Relaxed structures from a DFT study of interstitial Ga near the interface of amorphous Al2O3 on amorphous InGa3Zn2O8

They can include metastable forms and reference structures, such as a clean host or a free molecule. Learned potentials proposed many of the starting structures, and made any amorphous part.

A periodic cell (Al104Ga61In20O316Zn40, charge +2, net moment 1 μB), relaxed in HSE06:
541
Lattice="11 11 0 -11 11 0 0 0 25.3497" pbc="T T T"
Ga -2.522 14.81 0.046
Ga -2.64 3.922 0.214
O 7.913 9.316 0.16
O -3.165 9.388 0.197
O 0.255 9.911 0.185
In 2.606 14.877 0.215
O 0.352 20.941 0.296
In 2.557 3.934 0.363
O -5.386 7.177 0.676
Zn 7.479 11.236 0.67
Zn -3.463 11.348 0.702
Zn -7.395 11.734 0.669
Zn 3.617 11.713 0.662
O -1.908 16.418 0.796
O 6.413 6.915 0.943
Ga -1.444 9.108 0.879
Ga -5.358 16.205 0.912
Ga 5.567 16.222 0.928
Ga 3.485 18.297 0.932
Ga -1.362 20.147 0.858
O 3.783 5.516 1.105
Ga 3.178 7.297 1.072
O 3.708 16.426 1.075
O -2.133 5.501 1.152
In -0.131 6.19 1.21
O 1.381 7.712 1.194
O 5.793 14.159 1.166
O -5.193 14.274 1.2
In 0.026 17.203 1.243
O 1.565 18.721 1.172
O -1.855 13.743 1.397
Zn 0.147 13.886 1.377
O -2.024 2.879 1.612
O 0.387 11.969 1.603
O 2.896 13.357 1.635
Zn -0.079 2.907 1.669
O 3.261 10.157 1.748
O -8.032 13.378 1.667
O 0.363 1.029 1.77
Zn 1.378 10.032 1.817
O -7.735 10.224 1.799
Zn -9.544 9.63 1.929
O 8.962 10.547 2.122
O -2.038 10.572 2.093
Zn -2.828 17.606 2.111
O 6.26 11.331 2.198
O -1.159 18.821 2.23
O -1.195 7.841 2.296
O -4.612 11.531 2.278
O 0.668 4.545 2.363
O 0.464 15.442 2.465
Ga 6.052 13.089 2.596
O -7.079 7.832 2.696
O 3.943 7.796 2.697
Ga -4.893 13.262 2.666
O -5.015 5.529 2.766
Zn -2.738 6.456 2.783
Ga -0.759 11.509 3.009
Zn -1.661 14.689 3.024
O -5.14 16.45 3.042
O -3.793 8.055 3.082
Ga 10.278 11.378 3.119
Zn -2.375 3.723 3.261
Ga -5.414 7.312 3.282
O 7.269 7.955 3.317
Ga 5.588 7.323 3.386
Ga -8.283 13.009 3.42
Ga 2.804 13.113 3.436
Ga -7.184 9.966 3.499
In -3.728 10.049 3.477
O 0.31 9.958 3.542
Ga 3.823 9.988 3.464
In 7.273 9.991 3.478
O 0.303 20.787 3.588
O -2.089 16.426 3.654
Zn 4.348 4.542 3.797
O -6.398 13.532 3.828
O 4.637 13.571 3.819
O 0.892 17.748 3.841
O 0.857 6.818 3.918
Ga -0.351 8.196 3.903
O 7.268 13.45 3.928
O -3.622 13.843 3.906
Zn 4.739 15.612 3.875
Ga -0.441 19.017 3.937
Ga 1.129 4.903 4.105
O 2.812 11.446 4.109
O -1.028 12.971 4.142
Ga 1.195 15.858 4.108
O -8.222 11.401 4.205
Zn 2.758 18.17 4.189
O -1.002 1.788 4.321
O -2.339 5.272 4.308
Zn 2.702 7.257 4.279
O -5.606 9.816 4.393
O 5.375 9.781 4.391
O 1.767 3.053 4.553
O 1.73 13.998 4.604
O 3.053 16.25 4.62
O 2.932 5.353 4.735
In -3.732 15.907 4.654
O -2.434 10.821 4.93
O -8.07 8.927 4.972
O 2.907 9.017 4.983
O 8.566 10.649 4.989
O -5.886 7.239 5.106
Zn -9.492 10.278 5.107
Zn 1.519 10.431 5.071
Ga -2.745 12.664 5.139
O 5.044 7.285 5.193
Ga 8.278 12.506 5.202
Ga 5.45 13.477 5.537
O -1.037 8.127 5.584
Ga -5.79 13.456 5.608
O -5.481 15.289 5.63
O 5.864 15.279 5.588
O -1.036 18.979 5.656
O 0.419 4.718 5.84
Zn -0.385 2.92 5.89
Ga -6.421 8.85 5.94
Zn -0.306 13.906 5.912
O 0.455 15.731 5.85
Ga 4.535 8.909 5.99
O -4.47 12.264 5.984
O 6.597 12.164 6.088
In -3.239 5 6.207
Zn 4.625 5.949 6.425
Zn 4.775 16.884 6.373
O -2.308 2.863 6.49
Zn -0.334 6.425 6.538
O -2.167 13.751 6.528
In 2.414 14.884 6.526
In 2.313 3.911 6.558
Zn -0.317 17.351 6.625
In 9.082 9.569 6.74
In -1.928 9.664 6.675
O 0.527 10.375 6.672
O 4.021 13.454 6.723
O 0.575 21.279 6.744
O -7.14 13.442 6.827
O -6.537 10.462 6.95
O 4.512 10.469 7.022
O -3.962 9.248 7.151
Ga -4.769 10.881 7.238
O 7.072 9.194 7.345
Ga -3.393 16.172 7.319
O -1.851 5.764 7.448
O 1.274 7.141 7.408
Ga 6.294 10.842 7.364
O 0.891 2.495 7.462
O 0.957 13.501 7.493
O -4.715 6.045 7.604
O 1.262 18.047 7.574
O 6.125 6.179 7.739
O -6.793 8.065 7.733
Ga 0.79 8.824 7.744
O 3.61 16.108 7.705
O 3.531 5.138 7.803
O 4.142 8.096 7.848
Zn -9.52 11.636 7.752
Zn 1.495 11.617 7.788
O -1.767 16.749 7.783
Ga 0.835 19.758 7.849
O -2.153 11.256 8.11
O 8.865 11.287 8.1
Ga 4.436 12.939 8.43
In -2.97 13.18 8.449
O -0.938 8.884 8.46
Ga -6.601 12.914 8.507
In 8.03 13.233 8.489
O -0.916 19.864 8.512
Ga -7.155 9.786 8.65
O -4.911 12.157 8.637
O -4.093 14.958 8.573
Zn 2.745 6.814 8.719
In -4.831 7.851 8.738
Ga 3.815 9.83 8.709
O 6.112 12.176 8.692
Zn 2.905 17.732 8.68
O 1.964 9.61 8.877
O -7.888 11.712 8.896
O 3.141 11.773 8.919
Ga -5.817 15.86 8.934
Ga 5.442 15.856 8.909
O -3.891 4.018 9.003
In 6.121 7.91 8.955
O -8.955 9.468 8.979
Zn -2.23 5.154 9.219
Ga 0.341 2.747 9.251
Ga 0.365 13.755 9.267
O -1.374 3.241 9.547
O -1.398 14.232 9.547
O -5.554 9.689 9.622
O 4.487 14.317 9.636
Zn -1.688 16.142 9.592
O 0.249 0.886 9.72
O 5.41 9.739 9.726
O 0.211 11.913 9.746
O -6.553 14.289 9.716
Ga -1.43 10.933 9.804
Ga 9.577 10.985 9.816
O 1.584 3.956 9.87
O -6.133 6.311 9.912
O -3.242 7.324 9.943
Ga -1.525 7.924 9.91
O 1.605 14.98 9.86
O 4.853 6.315 10.04
O -3.171 18.254 10
Ga -1.493 18.97 10
O -0.94 6.254 10.325
Zn -9.089 11.033 10.375
Zn 1.886 11.084 10.393
Zn -4.738 11.221 10.545
O -2.813 12.042 10.548
O 2.05 6.932 10.626
Zn 6.288 11.305 10.579
O 8.196 12.054 10.573
O -0.683 17.429 10.567
Ga 3.095 14.325 10.821
O 2.361 17.953 10.754
Ga 3.023 3.346 10.895
O -1.238 9.481 10.999
O -1.233 20.536 11.036
In 0.679 5.409 11.209
O 2.94 9.798 11.321
In 0.98 16.454 11.31
O -7.992 9.844 11.375
O -8.578 12.735 11.547
O 2.424 12.762 11.536
In -1.865 2.629 11.701
Zn -3.274 6.326 11.721
In -1.845 13.549 11.721
Ga 4.296 17.454 11.689
Ga 4.413 6.361 11.829
Zn -3.209 17.338 11.804
Ga 2.161 8.283 11.906
O -0.053 14.614 11.99
O 3.463 15.691 12.028
Ga 2.228 19.374 12.021
O -0.041 3.563 12.072
O -2.839 4.483 12.133
O 3.544 4.665 12.08
O -5.673 12.043 12.053
O 5.302 12.048 12.078
O -2.804 15.461 12.105
O 6.049 6.949 12.445
O -5.027 6.97 12.355
Zn 3.71 11.1 12.531
Zn -7.317 11.195 12.569
O -0.728 1.068 12.83
Ga 1.054 1.5 12.831
O -2.56 7.845 12.948
Ga -1.184 9.072 12.861
O -0.671 12.1 12.855
Ga 1.119 12.525 12.868
Ga -1.147 20.116 12.885
O 3.46 7.477 12.996
O 0.602 8.319 12.995
O -2.517 18.871 12.98
O 0.622 19.316 13.026
O 3.471 18.492 13.08
O 0.679 5.647 13.303
Ga -4.799 12.858 13.41
Ga 6.176 12.877 13.429
O 0.722 16.626 13.381
Ga -4.322 8.254 13.518
O -9.039 11.028 13.538
O 2.016 11.052 13.535
Ga 6.736 8.269 13.581
O -2.954 13.114 13.61
O 8.019 13.126 13.617
O -4.988 14.672 13.665
O 5.98 14.685 13.68
Al 0.07 15.052 13.722
Al -3.178 4.107 13.827
Al 0.151 4.064 13.843
O -4.448 10.052 13.783
O 6.541 10.056 13.801
Zn -6.867 15.119 13.8
Al -3.167 15.096 13.822
Zn 4.126 15.203 13.754
O 1.366 2.787 14.04
O 1.3 13.85 14.081
Al 0.725 7.063 14.286
Al 0.737 18.068 14.334
O -1.275 10.02 14.437
O 9.725 10.029 14.469
O -1.465 4.029 14.588
Ga -1.532 11.935 14.611
Ga 9.441 11.952 14.59
O -1.452 15.034 14.599
O -3.495 5.613 14.792
Al 3.753 7.496 14.84
O -3.484 16.604 14.797
Al -7.238 7.515 14.902
O 4.225 5.708 15.023
O 4.218 16.714 15.046
O -5.202 7.618 15.103
O 5.794 7.611 15.12
O -7.585 9.327 15.126
O 3.419 9.296 15.102
O -5.464 12.368 15.117
O 5.52 12.371 15.13
Al -8.962 10.466 15.184
Al 2.062 10.47 15.173
O 2.111 6.812 15.291
O -0.651 7.285 15.32
Al -4.504 10.846 15.324
Al 6.479 10.858 15.339
O 2.107 17.814 15.349
O -0.658 18.276 15.345
O 3.326 3.432 15.518
O 3.309 14.44 15.503
Al -5.103 5.797 15.635
Al -5.102 16.786 15.641
Al -2.212 6.499 15.725
Al 1.498 2.516 15.82
Al -2.213 17.488 15.758
O -0.437 1.914 15.878
O 0.852 4.299 15.868
Al 2.551 5.131 15.866
Al -1.011 8.993 15.946
O -2.91 11.382 15.91
O 8.076 11.39 15.908
O -0.427 12.906 15.891
Al 1.491 13.516 15.857
Al 2.573 16.13 15.892
O 0.721 9.655 16.033
O 2.338 11.964 16.048
Al -1.015 19.989 15.963
O -2.689 8.222 16.095
O -8.684 11.961 16.054
O 0.872 15.274 16.131
O -2.697 19.217 16.106
O 0.713 20.63 16.059
Al -6.174 13.695 16.179
Al 4.816 13.718 16.168
Al -1.138 3.576 16.374
Al -1.103 14.572 16.41
O -5.207 9.81 16.536
O 5.784 9.8 16.541
O -5.131 15.119 16.49
O 5.865 15.133 16.484
Al -4.354 8.218 16.738
Al 4.122 9.342 16.744
Al 6.637 8.211 16.751
Al -6.873 9.38 16.768
O -1.942 5.192 16.922
O -1.935 16.177 16.948
O -2.832 2.878 16.955
O 4.116 7.633 17.025
O -6.888 7.659 16.992
O -2.817 13.87 16.954
O -4.241 6.376 17.177
O -4.232 17.361 17.184
Al -3.608 4.429 17.352
Al -3.599 15.408 17.364
Al -2.93 12.213 17.483
Al 8.059 12.22 17.475
O 2.665 5.294 17.611
O -8.06 10.197 17.647
O 2.967 10.194 17.634
O 2.714 16.312 17.626
O -6.623 12.923 17.655
O 4.409 12.951 17.664
O 1.63 2.578 17.767
Al 1.211 9.616 17.763
O 1.638 13.519 17.81
Al 1.202 20.607 17.795
Al -8.256 12.021 17.914
Al 2.788 12.021 17.917
O -0.712 9.113 18.09
Al 2.962 17.983 18.142
O -0.717 20.104 18.135
O -0.587 3.48 18.187
Al 2.946 6.965 18.157
O 1.497 7.958 18.231
Al 1.284 15.337 18.247
O -4.362 11.63 18.335
O 6.644 11.603 18.333
O -0.598 14.453 18.253
O 1.491 18.944 18.271
Al 1.293 4.332 18.35
Al 0.01 1.813 18.523
O -4.041 8.534 18.464
O 6.944 8.524 18.474
O -1.519 11.815 18.478
O 9.451 11.816 18.485
O 0.233 5.728 18.598
O -10.021 11.223 18.564
O 1.008 11.182 18.61
Al 0.043 12.796 18.577
O 0.227 16.713 18.656
Al -1.429 5.06 18.944
Al -3.631 6.837 18.926
Al -3.65 17.825 18.936
Al -0.14 7.435 18.951
Al -1.426 16.041 18.995
Al -0.151 18.422 18.998
O -3.372 4.778 19.071
O -1.889 6.866 19.081
O -3.401 15.744 19.097
O -1.911 17.839 19.111
Al -5.805 12.524 19.191
Al 5.257 12.551 19.199
Al -1.423 10.248 19.33
Al -4.519 10.052 19.377
Al 6.495 10.056 19.382
Al 9.56 10.252 19.353
O -6.187 9.349 19.581
O 4.858 9.327 19.695
O -7.536 11.916 19.67
O 3.529 11.917 19.66
O 3.634 17.798 19.738
O 3.546 6.799 19.789
O 2.056 15.222 19.99
O 2 4.238 20.075
O -4.897 6.433 20.096
O 6.059 6.429 20.093
O -5.025 13.894 20.13
O 6.116 13.888 20.111
O 0.572 1.911 20.23
O 8.068 10.035 20.238
O -2.923 10.109 20.208
O 0.607 12.863 20.286
Al 1.127 11.107 20.487
Al -9.9 11.169 20.454
Al -4.786 15.68 20.491
Al 6.291 15.687 20.501
Al -5.975 7.832 20.581
O -8.818 9.735 20.561
O 2.275 9.71 20.638
O -5.23 11.42 20.594
O 5.832 11.449 20.623
O -1.113 4.696 20.668
O 0.31 7.492 20.669
Al 5.02 7.813 20.673
Al -7.126 10.427 20.669
Al 3.94 10.484 20.681
Al 3.106 16.47 20.744
O 0.265 18.473 20.722
Al 3.029 5.497 20.833
O -0.427 10.288 20.753
O -1.145 15.709 20.756
O -0.45 21.35 20.767
Al 1.39 3.032 21.243
Al 1.532 14.01 21.178
O 4.516 15.559 21.337
Al -4.411 12.755 21.444
Al 6.722 12.797 21.45
O 4.479 4.669 21.463
Al 0.128 5.831 21.514
Al 1.855 8.108 21.546
O -4.644 8.608 21.538
Al 0.264 16.766 21.538
Al 1.844 19.15 21.511
O 6.352 8.539 21.696
O -7.278 8.28 21.83
O -2.711 13.221 21.837
O 2.014 17.288 21.843
O 1.876 6.212 21.942
Al 7.75 9.498 21.904
Al -3.293 9.573 21.858
O -3.696 4.846 22.025
O 3.723 8.047 21.963
O 8.389 13.3 21.984
Al -2.152 14.957 21.988
O -3.733 15.816 21.981
Al -2.003 4.192 22.149
O -9.877 11.422 22.25
O 2.881 13.345 22.171
O -8.222 13.47 22.25
O 1.141 11.333 22.292
O 0.757 15.044 22.315
O 0.474 3.952 22.397
O 4.07 10.839 22.51
O -6.983 10.951 22.483
Al -0.267 10.127 22.555
Al 4.297 14.319 22.573
Al -6.773 14.382 22.65
Al -0.239 21.179 22.574
O -1.81 9.044 22.685
O -1.727 20.007 22.681
O -1.12 6.029 22.756
O -3.821 11.082 22.825
O -5.304 13.418 22.823
O 5.781 13.401 22.818
O 7.245 11.014 22.879
O 0.913 8.777 23.03
Al -8.415 11.838 23.024
Al 2.633 11.764 23.016
O -0.689 16.977 23.021
O 0.963 19.851 23.029
Al -4.344 5.758 23.408
O -5.905 6.407 23.366
Al -6.69 7.93 23.425
Al -2.478 12.317 23.39
Al -4.252 16.709 23.426
Al -1.685 7.466 23.512
Al -5.535 10.824 23.533
Al 8.55 12.295 23.463
Al -1.479 18.434 23.52
Al 4.316 7.898 23.582
Al 5.528 10.722 23.555
O -1.638 14.648 23.704
O 5.262 6.473 23.815
O -0.972 11.462 23.782
O 10.071 11.453 23.879
Al 0.071 15.242 23.894
O -3.172 18.04 23.868
O -1.667 3.798 23.96
O -3.351 7.112 24.002
Al 0.094 3.977 24.074
O -5.534 9.154 24.114
O 5.499 9.083 24.276
O 4.179 14.44 24.328
O -6.859 14.511 24.408
O -8.002 8.024 24.607
O 2.948 8.005 24.704
O -8.813 11.609 24.686
O 2.194 11.571 24.676
Al -5.184 13.628 24.732
Al 5.82 13.558 24.727
O -4.236 15.443 24.715
O -4.303 4.575 24.802
Al 1.082 8.39 24.781
O -3.393 12.9 24.798
O 0.598 13.664 24.839
Al 1.186 19.421 24.772
O 5.219 11.828 24.902
O -5.78 11.887 24.933
O 7.616 12.875 24.861
O 0.984 5.169 25.019
O -0.701 7.704 24.969
Al 6.797 8.038 24.96
Al -4.349 8.194 25.025
Al 0.442 11.8 25.032
O -0.578 18.775 24.997
O 0.573 2.618 25.09
O 1.044 16.16 25.064
Al 0.482 0.776 25.236
